First-principles data

Formula; System; Method; Distance between Sn and Si [angstrom]; Distance from central Sn to ligand Cl [angstrom]; Angle subtended at Sn by two Cl atoms [degrees]; Angle subtended at Sn by Cl and Si [degrees]
gaseous Sn(SiMe3)Cl3; name: trichloro(trimethylsilyl)tin; ωB97X-D3(BJ); 2.542; 2.317; 105; 114